First-principles data

r2SCAN meta-GGA predicts that CeMg2Si2 (space group P4/mmm, tetragonal) has a magnetic moment per atom of 0.00 μ_B/atom. r2SCAN meta-GGA gives Si31P (space group I-43m, cubic) a magnetic moment per atom of 0.00 μ_B/atom. r2SCAN+rVV10 predicts that Sc3GaO (space group Pm-3m, cubic) has a magnetic moment per atom of 0.00 μ_B/atom. r2SCAN meta-GGA gives wolframite-type ScTaO4 (space group P2/c, monoclinic) a magnetic moment per atom of 0.00 μ_B/atom. DFT (PBEsol) predicts that YCu26 (space group Fm-3m, cubic) has a magnetic moment per atom of 0.00 μ_B/atom. r2SCAN meta-GGA gives Ga27As26Te (space group F-43m, cubic) a magnetic moment per atom of 0.00 μ_B/atom. r2SCAN+rVV10 gives La2SbSe (space group P4/mmm) a magnetic moment per atom of 0.00 μ_B/atom. r2SCAN+rVV10 gives CaCo2Si2 (space group I4/mmm, tetragonal) a magnetic moment per atom of 0.00 μ_B/atom. DFT (PBEsol) predicts that Ga27BiAs26 (space group F-43m, cubic) has a magnetic moment per atom of 0.00 μ_B/atom. r2SCAN meta-GGA predicts that Cu has a magnetic moment per atom of 0.00 μ_B/atom. HSE06 hybrid DFT gives CuMg26O27 (space group I4/mmm, tetragonal) a magnetic moment per atom of 0.02 μ_B/atom. r2SCAN+rVV10 predicts that hP12-WB2 (space group P63/mmc, hexagonal) has a magnetic moment per atom of 0.00 μ_B/atom. r2SCAN meta-GGA gives ScAuAl (space group P-62c, hexagonal) a magnetic moment per atom of 0.00 μ_B/atom. r2SCAN meta-GGA gives TaBO4 (space group I41/amd) a magnetic moment per atom of 0.00 μ_B/atom. r2SCAN+rVV10 predicts that BaAlGeH (space group P3m1, trigonal) has a magnetic moment per atom of 0.00 μ_B/atom. r2SCAN meta-GGA predicts that CeMg2Ga2 (space group P4/mmm) has a magnetic moment per atom of 0.00 μ_B/atom.